First-principles data

1. AlBi3Ga4P2 [Cm]: TPSS (remark: doubtful: it includes the strain energy of another functional's geometry) formation energy -0.08 eV/atom
2. K2AuBrCl3 [Amm2]: r2SCAN formation energy -1.43 eV/atom
3. SiZr3 [I4/mmm]: N12 formation energy -0.43 eV/atom [measured: SiZr3 (P42/n): formation enthalpy = -52 kcal/mol (single crystal, 298.15 K)]
4. sodium tetraiodoaluminate [I-4]: r2SCAN formation energy -1.18 eV/atom
5. AgMgSn2Sr [I-4m2]: PET-OMat-S (machine-learned potential) formation energy -0.43 eV/atom
6. Mo5V3 [P4/mmm]: PET-OMat-S (machine-learned potential) formation energy -0.12 eV/atom
7. MgZnGeSe2S2 [C2]: r2SCAN formation energy -0.84 eV/atom
8. PbSe2Sn3Te2 [Fmm2]: r2SCAN formation energy -0.37 eV/atom
9. At4La4OSe3 [Cm]: HSE06+D3(BJ) formation energy -2.17 eV/atom
10. AIS [P3m1]: PBEsol formation energy -0.40 eV/atom
11. IrRuCu2Al4 [P3m1]: PET-OMat-S (machine-learned potential) formation energy -0.40 eV/atom
12. Na4BrCl3 [Amm2]: HSE06 formation energy -1.82 eV/atom
13. PSeV [Immm]: PBEsol formation energy -0.66 eV/atom
14. CaAsPN4 [Cc]: r2SCAN formation energy -0.54 eV/atom
15. CLa3 [R-3m]: r2SCAN formation energy -0.12 eV/atom
16. ordered In0.5Ga0.5As0.5Sb0.5 [Pmn2_1]: PET-OMat-S (machine-learned potential) formation energy -0.17 eV/atom
17. BaHfO8Sb2 [C2/m]: SevenNet-0+D3(BJ) (machine-learned potential) formation energy -2.18 eV/atom
18. CuIr3Sr2 [R-3m]: PET-OMat-S (machine-learned potential) formation energy -0.21 eV/atom
19. SnZnTe2 [P3m1]: HSE06 (remark: doubtful: it includes the strain energy of another functional's geometry) formation energy -0.31 eV/atom
20. MgTi2Pd3 [P4/mmm]: SOGGA formation energy -0.58 eV/atom
21. CdK2Te4Th [P2/m]: PET-MAD-S 1.6+D3(BJ) (machine-learned potential) formation energy -1.22 eV/atom
22. ordered Mg0.5Cd0.5PbP2 [I-4]: r2SCAN formation energy -0.11 eV/atom
23. CdMgSe7Zn5 [Cm]: r2SCAN formation energy -0.91 eV/atom
24. Hf2InN [P6_3/mmc]: mBEEF (remark: doubtful: it includes the strain energy of another functional's geometry) formation energy -1.10 eV/atom